First-principles data

- LiNO3 (R-3c), +1.5% [11-20] uniaxial strain: GGA-PBEsol ε(0) 7.2
- Ba<sub>2</sub>O<sub>6</sub>TiZr (I4mm), in the Pb<sub>2</sub>ZrTiO<sub>6</sub> lattice: DFT-LDA ε(0) 133.0
- tetragonal BiBrO: PBE+D3(BJ) ε(0) 40.1
- Ba<sub>2</sub>O<sub>6</sub>SnZr (P4/mmm), biaxially strained by -2.4% in the (001) plane: GGA-PBEsol ε(0) 35.5
- AlGaInP<sub>3</sub> (P3m1), biaxially strained by -1% in the (0001) plane: GGA-PBEsol (remark: doubtful) ε(0) 12.3
- CuLiS (F-43m), under 12 GPa pressure: r²SCAN+D3(BJ) ε(0) 8.4
- B1 AlN: GGA-PBE ε(0) 19.6 [experiment: AlN (P63mc): static permittivity = 8.8 (at 10 GHz)]
- BaMgNa<sub>2</sub>O<sub>8</sub>P<sub>2</sub> (P-3), biaxially strained by -1.5% in the (0001) plane: GGA-PBE ε(0) 10.3
- 15R-CSi (R3m), biaxially strained by -1% in the (0001) plane: r²SCAN ε(0) 9.9 [experiment: unstrained CSi (15R, R3m): static permittivity = 9.66 (in the basal plane, 300 K)]
- MgO<sub>4</sub>Zn<sub>3</sub> (Amm2): GGA-PBEsol (remark: doubtful) ε(0) 8.3
- LiN<sub>3</sub>Si<sub>2</sub> (Cmc2<sub>1</sub>): DFT-LDA ε(0) 8.6
- C<sub>2</sub>HfSi (P6<sub>3</sub>mc): GGA-PBEsol (remark: doubtful) ε(0) 16.8
- CoPZr (F-43m): GGA-PBE ε(0) 26.9
- NaO (P-62m): GGA-PBE ε(0) 6.1
- MgO<sub>2</sub>Zn (P4/mmm), biaxially strained by +3% in the (001) plane: GGA-PBE ε(0) 29.9
- BaO<sub>6</sub>PbTi<sub>2</sub> (I4mm), biaxially strained by +1% in the (110) plane: GGA-PBE ε(0) 40.1
- Al<sub>5</sub>BP<sub>6</sub> (Cm): GGA-PBEsol ε(0) 11.0
- MgO<sub>3</sub>Si (R32): GGA-PBE ε(0) 11.1 [experiment: MgO3Si (phase not stated): static permittivity = 6 (ceramic, at 1 MHz)]
- Al4P3As (Amm2), +1% biaxial strain in the (001) plane: GGA-PBE ε(0) 10.8
- MoSSe (P6<sub>3</sub>mc), biaxially strained by +2.25% in the (0001) plane: PBE+D3(BJ) ε(0) 14.4
- O<sub>8</sub>Si<sub>3</sub>Ti (C2/m): GGA-PBE ε(0) 27.8
- Cd<sub>2</sub>S<sub>2</sub>SeZn (Imm2), -3.6% axial strain in the [010] direction: GGA-PBEsol (remark: doubtful) ε(0) 10.1
- cubic BaCl2 (Fm-3m), +1.5% uniaxial strain along [001], other dimensions held: GGA-PBEsol ε(0) 7.7 [experiment: unstrained BaCl2 (Pnma): static permittivity = 11.4 (293 K, anhydrous)]
- LiLuO2 (R-3m): GGA-PBEsol ε(0) 29.5